Calculated properties

compound	space group	case	theory	remark	result
cesium strontium manganese iodide (Cs2SrMnI6)	Fm-3m	-	HSEsol	doubtful	hole conductivity effective mass (directional harmonic mean) 0.616 m_e
Ru-Al compound RuAl7	P4/mmm	-	PET-OMAD-S (machine-learned potential)	-	Hill-averaged shear modulus GH 38.92 GPa; isotropic Young's modulus in the Voigt–Reuss–Hill (VRH) scheme 103.7 GPa; elastic modulus C11 157.9 GPa; elastic modulus C12 78.77 GPa; elastic modulus C13 71.85 GPa; elastic modulus C33 167.3 GPa
Al2SeSCl2	P-1	-	rVV10	-	V/N 25.1 Å^3/atom
Pd5Ag3	Cmmm	+1.6% uniaxial strain along [010]	PET-OMAD-S (machine-learned potential)	-	minimum optical phonon frequency ω_min at the Γ point (imaginary modes negative) 92.06 cm^-1
GaB4As3PSb	P1	-1.6% strain applied along the [100] axis	r2SCAN	-	static dielectric constant κ 10.9
V-Mn-Al compound VMnAl	I4mm	-	MACE-MPA-0 (machine-learned potential)	-	V/N 12.9 Å^3/atom
Sc-Zn-In compound Sc2ZnIn	Fm-3m	-	SevenNet-0 (machine-learned potential)	-	E_form -0.43 eV atom⁻¹
Ti4Pd	I4/mmm	-	r2SCAN	without LO-TO splitting	highest-frequency Γ mode without LO–TO splitting 293 cm^-1
Sr-Sn compound Sr2Sn	Fm-3m	-	PET-OMat-S (machine-learned potential)	-	minimum optical phonon frequency ω_min at the Γ point (imaginary modes negative) 105.2 cm^-1; lattice thermal conductivity (κxx + κyy + κzz)/3 at 300 K 3.359 W/mK; directionally averaged lattice thermal conductivity at 300 K without isotope scattering 3.430 W/mK
Si7C	Pmm2	-	SCAN	doubtful: it includes the strain energy of another functional's geometry	E_form 0.13 eV atom⁻¹
cesium tin trichloride	Pnma	-	r2SCAN+D3(BJ)	-	mean clamped-ion dielectric constant 3.396; direction-averaged n(0) 1.843
yttrium hafnium zirconium nitride (Y4HfZrN6)	C2/m	(001)-plane biaxial strain: -3.6%	HSEsol+SOC	-	V/N 12.4 Å^3/atom
PNO	P-4	-	PET-OMAD-S (machine-learned potential)	-	lattice thermal conductivity (κxx + κyy + κzz)/3 at 300 K 29.87 W/mK; phonon thermal conductivity perpendicular to the c-axis at 300 K 34.02 W/mK; c-axis lattice thermal conductivity at 300 K 21.55 W/mK; directionally averaged lattice thermal conductivity at 300 K without isotope scattering 29.89 W/mK
Ag-Pb compound Ag5Pb	R32	-	AM05	-	calculated band gap 0.00 eV
Mn-Rh-In compound Mn2RhIn	F-43m	-	HSE06	not the ground state	calculated band gap 0.00 eV
AgSn3	R-3m	-	HSE06	-	E_form 0.18 eV atom⁻¹